r²SCAN with semicore states run on amorphous Ga-Zn oxide (Ga:Zn = 2:1), O atom (bonded to 3 Ga at 1.84 to 1.93 Å), defect-free, quenched sample 2 (remark: such values missed their lab check; a learned potential made the glass) finished: ¹⁷O quadrupole coupling C_Q (eQV_zz/h) = 5.40 MHz
PBEsol (partly with r²SCAN force constants) + T-matrix and Boltzmann transport run on β-Si3N4 (P6_3/m, hexagonal), hydrogen at an interstitial site, -1 charge state, 1 × 10²⁰ defects per cm³, excluding scattering by free carriers, isotropic average (remark: the same calculation in r2SCAN missed its lab check on dopants that give free carriers; the defect's scattering is probably a little low; this method makes the pure crystal's conductivity far too high) finished: lattice thermal conductivity κL at 200 K = 171 W m-1 K-1, lattice thermal conductivity κL at 400 K = 83.1 W m-1 K-1, lattice thermal conductivity κL at 600 K = 54.7 W m-1 K-1
PBE0-D3(BJ)//ωB97X-D3(BJ) run on dissociative attachment process e + C5F12 → F⁻ + CF3CFCF2CF2CF3 in the gas phase, parent molecule: perfluoropentane (remark: not checked against measurements) finished: thermodynamic threshold (T = 0 K) = 1.48 eV
PBE0-D3(BJ) on r²SCAN+rVV10 geometries run on a-MgSiO3, reaction Si-O + H2O → Si-OH + H-O of one molecule with one Si-O bond, at a single typical bond 1.61 Å long, where the attacked silicon has 4 Si–O bonds and the leaving oxygen has 1 O–Si and 3 O–Mg bonds, the reacting one at 82°, 99° and 113° to the others (remark: the same calculation in r2SCAN+rVV10 missed its lab check on reaction energies; a learned potential made the glass; other bonds change too; the search is unsure in glasses with a metal; the attacked bond doesn't fully break) finished: reaction energy ΔE referenced to the isolated molecule and the bare glass, negative if favorable = 0.95 eV